When Ag$_{4}$La$_{5}$Sn (P4/mmm, no. 123) is calculated with DFT (r2SCAN), the lattice constant a is 3.833 Å, the lattice constant c is 19.31 Å, the density is 7.286 g/cm³, the mean distance to the nearest neighbour is 3.310 Å and the shortest distance between two atoms is 3.261 Å.

We ran hybrid DFT (HSE06) on P on the O site (5-fold site) in BaO$_{3}$ (Aea2, no. 41) (8.33% P doping) and found that its lattice constant a is 6.286 Å, its lattice constant b is 6.854 Å, its lattice constant c is 6.655 Å, its mean distance from the doped site to its 2 nearest neighbours is 1.572 Å and its change in volume per atom is 5.467 %.

When As on the Se site (next to 1 Hg and 3 Zn) in ordered Hg$_{0.25}$Zn$_{0.75}$Se$_{0.5}$Te$_{0.5}$ (R3m, no. 160) (12.5% As doping) is calculated with DFT (r2SCAN), the lattice constant a is 4.200 Å, the lattice constant c is 42.38 Å, the mean distance from the doped site to its 4 nearest neighbours is 2.441 Å and the change in volume per atom is -0.890 %.

We ran DFT (PBEsol) on Mo on the Al site (12-fold site) in ε-Al$_{8}$Fe$_{5}$ (1 out of 16) and found that its lattice constant a is 8.750 Å, its mean distance from the doped site to its 12 nearest neighbours is 2.625 Å and its change in volume per atom is 0.847 %.